First-principles data

[rev-vdW-DF2] COOH on W(110): closest O(ads)–W(surf) contact = 2.15 Å, closest C(ads)–W(surf) contact = 2.11 Å, max. O-C bond length (adsorbate) = 1.37 Å, intramolecular O–H bond length of the adsorbed species = 0.98 Å